formula & symmetry & case & theory & surface energy σ [J m-2] \\
\hline
NaLa2BiTeSe & P-3m1 & (0001) surface & r2SCAN+rVV10 & 0.4 \\